| Compound | Space group | Case | Functional | Result |
|---|---|---|---|---|
| In2Ga2BAs5 | Cm, no. 8 | neutral indium self-interstitial, 50-atom cell | r²SCAN | largest shift of a host atom 1.429 Å |
| intermetallic Sr2Cu(101) slab | I4/mcm, no. 140 | 7.7 Å film | PBEsol | density of states within about 0.2 eV of the Fermi level 0.705 states/eV per atom |